Computed values

At the rev-vdW-DF2 level, SbPS3 (space group Pmn21) (remark: doubtful) shows a hole effective mass (harmonic mean over directions) of 1.283 mₑ.
At the HISS level, the (10-11) surface of Nb3N2 (space group R-3c) (4.3 Å film) shows a calculated band gap of 0.00 eV.
At the r²SCAN+SOC level, HfPd$_2$Cu (space group Pmmn, #59) shows a density of electronic states g(E) within roughly 0.2 eV on either side of the Fermi level of 0.388 states/eV per atom.
At the HSE06 hybrid DFT level, a (10$\bar{1}$0)-oriented Pd$_5$Sn surface (space group R32, #155) (6.9 Å film) shows a calculated band gap of 0.00 eV.
At the DFT (PBEsol) level, a (100)-oriented NiSe surface (space group P4$_2$/mnm, #136) (9.6 Å film) shows a surface formation energy of 0.47 J m⁻².
According to r²SCAN+SOC, Zr$_4$Cu$_2$Au$_2$AlGa$_3$ (space group Cmm2, #35) has a volume per atom of 19.1 Å³ per atom.
According to r²SCAN+D3(BJ), a neutral Zr vacancy in ZrNbTe4 (space group C2/m) (36-atom cell) has a mean radial shift ⟨Δr⟩ of the defect's first neighbours (negative if inward) of -0.090 angstrom and a maximum atomic displacement in the host lattice of 0.113 angstrom.
At the N12-SX level, a (10$\bar{1}$0)-oriented MgZnSSe surface (space group P6$_3$mc, #186) (6.9 Å film) shows a calculated band gap of 3.31 eV.
At the BEEF-vdW level, MnNiS$_4$ (space group Imma, #74) (remark: not the ground state) shows a density of electronic states g(E) within roughly 0.4 eV on either side of the Fermi level of 0.374 states/eV per atom, a spin polarisation near the Fermi level of -17.31 % and a largest local spin magnetic moment μ$_{spin}$ of 2.832 μ_B.
At the HSE06 hybrid DFT level, Au substituting for Zn (5-fold site) in Ba2MgZn3Ga4 (space group C222) (1 in 9) shows an energy of substitution of -0.60 eV.
At the r2SCAN meta-GGA level, Cd4Se3Te (space group Pm) shows a unit-cell parameter a of 7.206 angstrom, a lattice parameter b of 4.416 angstrom and a unit cell dimension c of 7.639 angstrom.
According to r2SCAN meta-GGA, a (010)-oriented In$_2$AlSb$_3$ surface (space group Pmmn, #59) (11.7 Å film) has a work function φ of 4.17 eV.
According to r²SCAN+rVV10, CrAl2 (space group Cmcm) has a density of electronic states g(E) within roughly 0.4 eV on either side of the Fermi level of 0.316 states/eV per atom and a largest local spin magnetic moment μ$_{spin}$ of 2.401 μ_B.
At the DFT (PBEsol) level, Sc$_6$Zn$_5$Sn (space group Cmmm, #65) shows a formation enthalpy of -0.44 eV atom⁻¹.
At the r2SCAN meta-GGA level, Sr$_4$AgPtPd$_6$Al$_8$ (space group I$\bar{4}$2m, #121) (remark: doubtful: the k-mesh, or the interpolation on it, may be too coarse) shows a unit-cell parameter a of 6.347 angstrom and a unit cell dimension c of 20.13 angstrom.
According to DFT (PBEsol), the point defect v$_\text{Ta}^{×}$ (14-fold site) in Ta$_3$W$_4$ (space group I4/mmm, #139) (35-atom cell, Ta-rich) has an E$_f$ of 4.38 eV.
At the r2SCAN meta-GGA level, the point defect Ba$_\text{Na}^{×}$ in Na$_3$Ba$_3$AsSb$_2$ (space group P$\bar{6}$2m, #189) (27-atom cell, from the pure elements) shows an E$_f$ of 0.58 eV.
At the HLE16 level, the point defect Fe$_\text{Si}$ in MgSiO$_3$ ilmenite (7.14% Fe) shows a total spin magnetic moment of the cell of 4.001 μ_B and a largest local spin magnetic moment μ$_{spin}$ of 3.614 μ_B.
At the r2SCAN meta-GGA level, As substituting for S (site 1 of 5) in a sheet of TiMo2S5Se (1 in 15) (remark: doubtful) shows a work function φ of 6.08 eV.
According to r²SCAN+D3(BJ), a (010)-oriented BaO$_3$ surface (space group Aea2, #41) (14.3 Å film) has an ionization energy of 4.68 eV.
According to r2SCAN meta-GGA, a (100)-oriented W$_2$B$_3$ surface (space group Imm2, #44) (9.1 Å film) has a ⟨d$_{NN}$⟩ of 1.931 angstrom, a film thickness t from the outermost nuclear positions of 7.672 angstrom and a shortest interatomic distance d$_{min}$ of 1.668 angstrom.
At the rVV10 level, a neutral Ta interstitial in TaNiTe2 (space group Pmna) (32-atom cell, from the pure elements) shows an E$_f$ of 2.40 eV.
According to DFT (PBEsol), SbVO4 (space group I41/a) has a volume per atom of 11.9 Å³ per atom.
According to r²SCAN+rVV10, the point defect Se$_\text{O}$ (5-fold site) in Sr$_2$MgTeO$_6$ (space group C2/m, #12) (1 in 24) (remark: doubtful: it includes the strain energy of another functional's geometry) has an energy of substitution of 5.55 eV.
According to DFT (PBEsol), RbTl$_2$ClBr$_2$ (space group Cm, #8) (remark: doubtful) has a hole effective mass (harmonic mean over directions) of 0.950 mₑ.
At the HSE06 hybrid DFT level, the point defect Te$_\text{P}$ (site 2 of 6) in WMo$_3$P$_6$As$_2$ (space group Cm, #8) (1 in 18) shows an energy of substitution of 2.49 eV.
According to r2SCAN meta-GGA, the (010) surface of Ca2Mn2P2N (space group C2/m) (5.5 Å film) has a magnetic moment per atom of 0.75 μ_B/atom.
According to HSE06+D3, an isolated sheet of ZnS$_2$C$_2$O$_6$F$_6$ (space group R$\bar{3}$, #148) (2 layers) has an electron affinity χ of 1.03 eV.
At the HSE06 hybrid DFT level, Pt5Au4 (space group I4/mmm) shows a density of electronic states g(E) within roughly 0.2 eV on either side of the Fermi level of 0.430 states/eV per atom.
At the HSE06 hybrid DFT level, the (001) surface of PbSeO4 (space group P21/c) (7.0 Å film) shows an electron affinity χ of 3.50 eV.
At the TASK level, the point defect v$_\text{Sb}^{×}$ (site 2 of 2) in Al$_4$PAsSb$_2$ (space group I$\bar{4}$, #82) (40-atom cell) shows a total spin magnetic moment of the cell of 0.989 μ_B and a largest local spin magnetic moment μ$_{spin}$ of 0.060 μ_B.
According to HSE06 hybrid DFT, the point defect v$_\text{Sr}^{×}$ in SrLa$_2$P (space group Cm, #8) (36-atom cell, from the pure elements) (remark: doubtful: it includes the strain energy of another functional's geometry) has an E$_f$ of 0.98 eV.